DFT results

Compound; Symmetry; Case; Theory; Remark; Result
RhSi (rhodium monosilicide); Pnma, #62; Cu hopping between interstitial positions, lattice constants ordered as b < a < c; PBEsol on r2SCAN geometries; not checked against measurements; "energy barrier for migration parallel to [010] 1.02 eV; in-plane migration barrier, (100) plane 1.60 eV; migration energy for three-dimensional diffusion 1.92 eV; highest saddle-point energy along the Cu diffusion path relative to bulk Cu 3.02 eV"
TaC; Fm-3m; Cd migration by the vacancy mechanism, on C's site, paired with a vacancy of C; PBEsol on r2SCAN geometries; "not checked against measurements; activation energies built on it missed their lab check"; "migration energy for three-dimensional diffusion 3.16 eV; highest transition-state energy among the impurity hops, referenced to the ground-state impurity–vacancy complex 3.07 eV"